the reaction iPr-amd* → CH3CH(CH3)NC(CH3)NC(CH3)CH3* + H* on Al/Cu-terminated θ-CuAl2(101), iPr-amd: N,N'-diisopropylacetamidinate; r2SCAN+rVV10//rev-vdW-DF2 (remark: the same calculation in rev-vdW-DF2 missed its lab check; the barrier may be too low, as DFT didn't follow the whole path); energy barrier for the surface reaction from the adsorbed initial state: 1.29 eV
NH₃* → NH₂* + H* on Ru(0001) precovered with 1.3 hfac nm⁻², 1.59 nm² cell, hfac: hexafluoroacetylacetonate; RPBE//rev-vdW-DF2 (remark: the clean surface's cell may differ in width); E_TS(covered) − E_TS(clean), both relative to the gas phase: -0.08 eV
Si0.5Ge0.5(100)-(2×1), with one H on each dimer atom, then modified (H replaced by Cl: 4.9 per nm²), recoil ejection of Cl from the surface, kick along the outward normal to the Cl atom, which has 1 Cl-Ge bond to the surface and is outermost, 1.22 nm² cell at 0 K, one trajectory after a recoil of 3.997 eV; r2SCAN molecular dynamics; maximum force opposing ejection of the Cl atom: 2.27 eV/Å; upward shift of the chlorine atom where the force is largest: 0.58 Å; angle between the flight direction and the surface normal as the Cl comes clear: 18 deg; lateral translational energy of Cl upon detachment from the surface: 0.05 eV; E_kin of the slab at the instant the ejected Cl clears the surface: 0.14 eV; largest substrate-atom displacement u_max at the instant the emitted Cl gets clear: 0.38 Å
pristine (111) facet of Ag, ordered monolayer of the phosphonic acid C7H9O3P (R-PO(OH)2 → RPO3H* + ½ H2, R = benzyl), Γ = 3.47 molecules nm⁻², 1/cell; rev-vdW-DF2 (remark: this kind of calculation missed its lab check; such changes were mostly too negative); Φ_coated − Φ_uncoated: -0.56 eV
Ti₂N (dititanium nitride) (space group P4₂/mnm, #136), vacancy-assisted In migration, substituting for Ti, as a complex with a vacant Ti site; DFT (r2SCAN) (remark: not checked against measurements; activation energies built on it missed their lab check); energy barrier for migration parallel to [001]: 2.43 eV; E_m (3D), upper bound: 3.03 eV; energy of the highest solute–vacancy exchange transition state above the lowest-energy solute–vacancy pair: 0.78 eV
HfZrO₄ (hafnium zirconate) (space group Pc, #7), W substitutional on Hf next to a Sr substitutional on Hf, polar orthorhombic phase, Hf and Zr in alternate (001) planes, charge -2, spin 1, about C1 symmetry, nucleus: Sr with 8 O at 2.26 to 3.02 Å, part of the defect, 3.71 Å from the atom with the most spin; PBEsol on HSE06 geometries (remark: the isotropic part lacks core polarization); isotropic ⁸⁷Sr hyperfine coupling constant: -0.25 MHz; axial hyperfine constant b(⁸⁷Sr) (with A∥ = a + 2b): -0.16 MHz
a single Ta adatom on Rh(110); transition-state theory on PBEsol (remark: the same calculation in r2SCAN+rVV10 missed its lab check on barriers; the adatom is metastable, as it's lower once it enters or rearranges the surface); surface-diffusion hop rate per path, second-lowest-barrier direction, 25 °C: 1.6e-25 s⁻¹; surface-diffusion hop rate per path, second-lowest-barrier direction, 100 °C: 4.1e-18 s⁻¹; surface-diffusion hop rate per path, second-lowest-barrier direction, 250 °C: 1.2e-09 s⁻¹; surface-diffusion hop rate per path, second-lowest-barrier direction, 400 °C: 5.7e-05 s⁻¹
single Mg adatom on the Mo(100) surface; RPBE (remark: the same calculation in r2SCAN+rVV10 missed its lab check on metal adatoms; the program warned about an electronic state); adatom adsorption energy, E_ads = E(slab+atom) − E(slab) − E(atom): -1.831 eV
thermal ALD of MoSi2 on Mo/Si-terminated tetragonal MoSi2(110) from MoH2Cp2, then SiH4, doses: 10 Pa for 2 s then 100 Pa for 10 s, with 5 s purges; a mean-field microkinetic model on rev-vdW-DF2 (worse than guessing on published processes) (remark: this model missed its lab check; the precursor already loosens a ligand as it lands; the model has no sink for the precursor's carbon, so any that stays limits growth; no growth of MoSi2, with solid C favoured; that may be false, as this functional puts deposition too far uphill); net Mo growth per cycle at 200 °C: 0.00 atoms/nm²; net Si growth per cycle at 200 °C: 0.00 atoms/nm²; net Mo growth per cycle at 300 °C: 0.00 atoms/nm²; net Si growth per cycle at 300 °C: 0.00 atoms/nm²; net Mo growth per cycle at 400 °C: 0.00 atoms/nm²; net Si growth per cycle at 400 °C: 0.00 atoms/nm²
an N dangling bond (backed by two Ga and one Al) with Se in place of the N near the interface of SiO2 on the polar faces of Al0.25Ga0.75N, 1.1 Å into the Al0.25Ga0.75N from interface 2, the N face, (000-1), of Al0.25Ga0.75N against SiO2; TASK (remark: one site in one model; one charge is only metastable; its depth differs with its charge; the same calculation in HSE06 missed its lab check); +2/+1 CTL relative to the Al₀.₂₅Ga₀.₇₅N VBM: -0.74 eV
pristine β-Ga₂O₃(010), Cl atom (bonded to Hf; Cl-Hf 2.31 Å) of intact adsorbed HfCl4, surface coverage 0.73 nm⁻²; r2SCAN ΔSCF on r2SCAN+rVV10 geometries (remark: not checked against measurements; the surface is metastable, as it has a lower form; at best metastable, as a reacted form is lower; a bond of the surface opens); Cl 2p3/2 BE shift (reference: Cl attached to Hf in HfCl₄ vapor): -1.57 eV; initial-state contribution to the Cl 2p3/2 core-level shift relative to Cl bonded to Hf in gas-phase HfCl₄: -0.34 eV; final-state term of ΔBE(Cl 2p3/2) vs. gas-phase HfCl₄ (reference Cl bonded to Hf): -1.23 eV
elementary step CH₃CH₂OH* → CH₃CH₂O* + H* on Ir(111) precovered with 1.9 cyclopentadienyl groups per nm², surface cell area 1.61 nm²; r2SCAN+rVV10//rev-vdW-DF2 (remark: not checked against measurements; the layer has a lower arrangement that the search missed); Δ_rE for separately adsorbed species: -0.04 eV